Simulation summary

Ag3TaTe4 (P-43m)
functional: r²SCAN
ε_elec from r2SCAN: 6.73

GeSeS (P21/c)
functional: r²SCAN
ε_elec from r2SCAN: 5.71

Ba4Nb2O9 (P63/m)
functional: r²SCAN
ε_elec from r2SCAN: 3.76

Cu3AsS4 (Pmn21)
functional: r²SCAN
ε_elec from r2SCAN: 14.48

Ga2Si2O7 (C2/c)
functional: r²SCAN
ε_elec from r2SCAN: 2.99

Ba3SrLu2Bi2O12 (P-4m2)
functional: r²SCAN
ε_elec from r2SCAN: 4.49

BaLa2O4 (Pnma)
functional: r²SCAN
ε_elec from r2SCAN: 4.25

PbCuAsS3 (Pmn21)
functional: r²SCAN
ε_elec from r2SCAN: 8.38

Cd4Al6O12Te (I-43m)
functional: r²SCAN
ε_elec from r2SCAN: 3.29

GaAl4Sb5 (Imm2)
functional: r²SCAN
ε_elec from r2SCAN: 11.01

RaIn2P2 (P63/mmc)
functional: r²SCAN
ε_elec from r2SCAN: 11.46

HgGa4P4Se (R3m)
functional: r²SCAN
ε_elec from r2SCAN: 9.79

Cd5OS4 (I-4m2)
functional: r²SCAN
ε_elec from r2SCAN: 5.70

beta-Li3PO4 (Pmn21)
functional: r²SCAN
ε_elec from r2SCAN: 2.44

La3Sb5O12 (I-43m)
functional: r²SCAN
ε_elec from r2SCAN: 4.46

Mg2Cd2Te3Se (C2)
functional: r²SCAN
ε_elec from r2SCAN: 5.85

Li5AsSe4Br2 (Amm2)
functional: r²SCAN
ε_elec from r2SCAN: 4.69

Ga2Si4O11 (P1)
functional: r²SCAN
ε_elec from r2SCAN: 2.51

chalcopyrite copper aluminum diselenide
functional: r²SCAN
ε_elec from r2SCAN: 6.95
observed: electronic permittivity = 6.3 (298 K, from refractive index squared)

zircon-type yttrium arsenate (I41/amd)
functional: r²SCAN
ε_elec from r2SCAN: 3.34

BaZn2O3 (Pna21)
functional: r²SCAN
ε_elec from r2SCAN: 4.00

cristobalite-type BAsO4 (I-4)
functional: r²SCAN
ε_elec from r2SCAN: 2.86

YCuOSe (P4/nmm)
functional: r²SCAN
ε_elec from r2SCAN: 6.98

Mg4ZnSe5 (Cmc21)
functional: r²SCAN
ε_elec from r2SCAN: 4.58